Simulation summary

formula, space group, method, remark, result, lab value
Y2Pd3ZnGa4, No. 115, DFT (r2SCAN), "metallic, and in good metals electrons carry most of the heat", bulk/shear modulus ratio 4.71; compressional wave velocity 4.31 km s⁻¹; transverse acoustic velocity 1.75 km s⁻¹; Debye sound velocity vD 1.99 km s⁻¹; Debye temperature 225 K; minimum lattice thermal conductivity 0.63 W/(m K), -
SrRuF5, C2/c, DFT (r2SCAN), -, θCW -4.9 K, -
SrAg2PbBr6, No. 148, r²SCAN+rVV10 shifted to the HSE06 gap, -, direct-transition absorption onset at α = 1 × 10⁴ cm⁻¹ 4.18 eV; theoretical absorption onset relative to the band gap 0.17 eV; direct-transition absorption onset at α = 10 × 10⁴ cm⁻¹ 4.27 eV; direct absorption coefficient at 589 nm 0.00 per μm; ideal solar cell efficiency for a 0.5 μm thick absorber with direct absorption only 0.0 %, -
BaMg6Sn2, No. 123, DFT (r2SCAN), -, ε′(633 nm) -13; imaginary part of the dielectric function at 633 nm 26, -
La5YSe6, No. 12, r²SCAN+rVV10, -, ε′(633 nm) -1.8; imaginary part of the dielectric function at 633 nm 2.6, -
SrSn2Se4, I222, r²SCAN+rVV10, -, density ρ 5.17 g cm⁻³, SrSn2Se4 (orthorhombic): density = 5.245 g/cm³ (calculated from X-ray cell)
K2Ag2NpS4, No. 12, DFT (r2SCAN), -, electron effective mass along the b axis 4.6 m_0; CB effective mass me* at 9° from the a* direction 9.4 m_0; me* (9° from [001]) 31 m_0, -
Na2TiCl4, No. 55, hybrid DFT (HSE06), -, theoretical band gap Eg 2.95 eV, -
Ra3MgTa2O9, No. 164, r²SCAN shifted to the HSE06 gap, -, refractive index for 589 nm light polarised normal to the c axis 2.10; real part of the refractive index for E ∥ c at 589 nm 2.08, -
Cs2UAs2S6, No. 12, r²SCAN+rVV10 shifted to the HSE06 gap, -, theoretical absorption onset relative to the band gap 0.24 eV; direct-transition absorption onset at α = 10 × 10⁴ cm⁻¹ 2.21 eV; direct absorption coefficient at 589 nm 2.8 per μm; ideal solar cell efficiency for a 0.5 μm thick absorber with direct absorption only 18.9 %, -
C10H16N2S4, No. 2, r²SCAN+rVV10 shifted to the HSE06 gap, -, "index of refraction at 33° to the b-axis for a wavelength of 589 nm 1.82; refractive index (589 nm, 43° from c) 1.84; refractive index at 589 nm for light polarized at 17° to a 2.04", -
MgNb2Pd9, P4/mmm, DFT (r2SCAN), -, N_4d(EF) of Nb in states/(eV·Nb atom) 0.84; N_4d(EF) of Pd in states/(eV·Pd atom) 0.079, -
Mg3WRh4, I4/mmm, DFT (r2SCAN), -, closest Mg–Rh contact distance 2.63 Å; closest W–Rh contact distance 2.63 Å, -
RbTlAgCl6, C2, hybrid DFT (HSE06), -, largest sphere-integrated Ag moment magnitude 0.43 μ_B; largest sphere-integrated Cl moment magnitude 0.13 μ_B, -
Pd5Zn2In, No. 139, DFT (r2SCAN), -, N_4d(EF) of Pd in states/(eV·Pd atom) 0.20; N_3d(EF) of Zn in states/(eV·Zn atom) 0.009; N_5s(EF) of In in states/(eV·In atom) 0.056; N_5p(EF) of In in states/(eV·In atom) 0.39, -
SrAuAs, No. 194, DFT (r2SCAN), -, CIELAB lightness L* 74; CIE a* -5; yellowness (b*) 2; chroma in the CIE L*a*b* colour space 5, -